vdW-DF-cx run on TlBr in Cmcm finished: net spin moment = 0.00 μ_B/atom
r2SCAN+U run on FeNi2OF5 in Pmn21 finished: mass density = 4.73 g/cc, decomposition energy (negative if stable) = 1 meV atom⁻¹
PBE run on MnSe in P42cm finished: mass density = 5.25 g/cc, decomposition energy (negative if stable) = 87 meV atom⁻¹, cohesive energy of the solid = 3.62 eV per atom; vs measured: MnSe (cubic, Fm-3m): density = 5.45 g/cm³ (298 K); MnSe (α, Fm-3m): cohesive energy = 697.5 kJ/mol (298 K, mass spectrometry)
HSE06 run on SnF4 in Fdd2 finished: calculated smallest direct gap = 5.46 eV
HSE06 run on BaCl2O4 in Pmn21 finished: calculated smallest direct gap = 6.95 eV
r2SCAN run on FeNa4O4 in P-1 finished: net spin moment = 0.00 μ_B/atom
r2SCAN+rVV10 run on AgLi2As in P63/mmc finished: mean atomic volume = 16.8 Å^3/atom
PBE run on pyrite-type Bi2Pt in Pa-3 finished: mass density = 12.78 g/cc, decomposition energy (negative if stable) = 9 meV atom⁻¹, cohesive energy of the solid = 3.77 eV per atom, DOS at the Fermi level = 0.33 per eV per atom; vs measured: density = 13.526 g/cm³ (pyrite, 298 K)
r2SCANh run on NaAc3SnS7 in P63 finished: formation energy = -1.98 eV per atom
r2SCAN run on Ga2Ni2MnTi in P63/mmc finished: formation energy = -0.45 eV per atom
r2SCAN run on Mg3B2N4 in Ccce finished: formation energy = -1.08 eV per atom
r2SCAN run on RbO3 in I4/mcm finished: mean atomic volume = 18.8 Å^3/atom
PBE run on AlCaLiF6 (LiCAF) finished: mass density = 2.87 g/cc, decomposition energy (negative if stable) = -19 meV atom⁻¹, cohesive energy of the solid = 5.11 eV per atom; vs measured: density = 2.94 g/cm³ (colquiriite, measured specific gravity)
r2SCAN+U run on Pa4CoTm2O14 in C2/m (remark: 4f moments left out) finished: maximum atomic magnetic moment μ_max = 2.72 Bohr magnetons, saturation magnetisation μ_0M_s = 0.00 T, FM stabilisation energy against the most favourable competing order = -1 meV per magnetic atom
r2SCAN+rVV10 run on Zn3Sr2As2O2 in I4/mmm finished: net spin moment = 0.00 μ_B/atom
r2SCAN+rVV10 run on Ba8Cs2Te9 in R-3m finished: calculated bandgap energy = 1.96 eV
HSE06 run on AuZnCsS2 in Cmme finished: calculated smallest direct gap = 2.75 eV
PBE run on Mn2CdO4 in I41/a finished: formation energy = -1.49 eV per atom
r2SCAN run on PtMgSc in Pnma finished: mean atomic volume = 18.9 Å^3/atom
PBE run on Lu2Sc2Hf3O12 in P1 finished: mass density = 8.32 g/cc, decomposition energy (negative if stable) = 15 meV atom⁻¹, cohesive energy of the solid = 7.35 eV per atom
HSE06 run on Th2Y2Ca4Te11 in P-3m1 finished: calculated smallest direct gap = 2.00 eV
HSE06 run on Cs5SeI3 in P4/mmm finished: calculated bandgap energy = 1.38 eV
r2SCAN+U run on FeCs3O3 in C2/m finished: net spin moment = 0.00 μ_B/atom
r2SCAN run on Mg4YLaSi4 in P4/mmm, without spin polarization finished: mean atomic volume = 20.9 Å^3/atom